Simulation summary

Compound	Case	Theory	Ag–C interatomic distance (4 closest C neighbours) [Å]	k_stretch(Ag–C) for the 4 nearest C atoms [eV/Å²]
4H-CSi	silver substituting for silicon, 4H phase, Si h-site, charge q = 0, 3 unpaired spins	r2SCAN meta-GGA	2.14	5.9